{"compound": "HfNb₂O₈Zr", "space_group": "Pmm2, #25", "system": "neutral Nb vacancy, pure-element reservoirs, 24-atom supercell", "method": "DFT-PBE", "remark": "doubtful: it includes the strain energy of another functional's geometry", "formation energy E_f [eV]": 2.88}
{"compound": "AlGa₆InN₈", "space_group": "Pm, #6", "method": "DFT-PBEsol", "remark": "doubtful: it includes the strain energy of another functional's geometry", "formation energy referenced to the Pmc21 phases of Ga₃AlN₄ and Ga₃InN₄ [meV atom⁻¹]": 11.64}
{"compound": "LiS₄Ti₂", "space_group": "Fd3̄m, #227", "system": "neutral Ti vacancy, 28-atom supercell", "method": "DFT-PBEsol", "DOS near E_F (about ±0.4 eV) [states/eV per atom]": 0.136}
{"compound": "KYF4", "space_group": "R-3m", "method": "SevenNet-l3i5 (machine-learned potential)", "remark": "without LO-TO splitting", "highest-frequency Γ mode without LO–TO splitting [cm⁻¹]": 443}
{"compound": "Al₂GaIn₂Sb₅", "space_group": "Cm, #8", "method": "PET-OMat-S+D3(BJ) (machine-learned potential)", "polycrystalline shear modulus in the Voigt-Reuss-Hill approximation [GPa]": 22.80, "VRH Young's modulus [GPa]": 58.90, "Hill-averaged Poisson ratio": 0.291, "Vickers hardness predicted by an empirical model [GPa]": 3.443}
{"compound": "Ge₇Si₃", "space_group": "Cm, #8", "system": "substitutional As impurity at the Si site (site 2 of 3), 1 in every 9 substituted", "method": "DFT-PBEsol", "remark": "doubtful: it includes the strain energy of another functional's geometry", "substitution energy [eV]": 0.55}
{"compound": "AuCu₃Sn₄", "space_group": "P3̄m1, #164", "system": "substitutional Ge impurity at the Sn site (next to 3 Au and 3 Cu), Ge doping level: 6.25%", "method": "DFT-PBE", "DOS near E_F (about ±0.4 eV) [states/eV per atom]": 0.308}
{"compound": "FeCo2", "space_group": "I4/mmm", "system": "(001) surface, 5.3 Å film", "method": "PET-OMat-S (machine-learned potential)", "specific surface energy [J m⁻²]": 2.69}
{"compound": "(101̄0)-oriented CoRu surface", "space_group": "P3̄m1, #164", "system": "d_slab = 4.6 Å", "method": "DFT-PBE", "specific surface energy [J m⁻²]": 2.41}
{"compound": "HfS₄Zr", "space_group": "P2/m, #10", "system": "2D sheet, 2 layers thick", "method": "HSE06@PBE", "theoretical band-gap energy [eV]": 1.96}
{"compound": "(112̄0)-oriented 9R-SZn surface", "system": "d_slab = 5.8 Å", "method": "DFT-r2SCAN", "remark": "doubtful: it includes the strain energy of another functional's geometry", "specific surface energy [J m⁻²]": 0.55}
{"compound": "(112̄0)-oriented Al₃AsBiSb surface", "space_group": "P3m1, #156", "system": "d_slab = 8.6 Å", "method": "r²SCAN+rVV10", "E_vac − E_CBM [eV]": 4.03}
{"compound": "Sb₂SnTe₄", "system": "substitutional Bi impurity at the Sb site in a sheet, 1 in every 8 substituted", "method": "HSE06@PBE", "theoretical maximum gap around the Fermi energy [eV]": 0.896, "theoretical E_LUMO − E_HOMO [eV]": 0.896}
{"compound": "hexagonal GaTe", "space_group": "P63/mmc", "system": "sheet, 3 layers", "method": "DFT-r2SCAN", "VBM depth below vacuum [eV]": 4.98, "expt.": "GaTe (C2/m): ionisation energy 4.95 eV"}
{"compound": "Te₅Zr", "space_group": "Cmcm, #63", "system": "2D sheet, 1-layer slab", "method": "vdW-DF-cx", "theoretical band-gap energy [eV]": 0.00, "expt.": "Te5Zr (Cmcm): band gap 0.08 eV (monolayer, 2D topological insulator gap, at surface step edge)"}
{"compound": "CaLiP", "space_group": "P31m, #157", "system": "substitutional Mg impurity at the Li site, 1 in every 9 substituted", "method": "DFT-r2SCAN", "substitution energy [eV]": 1.59}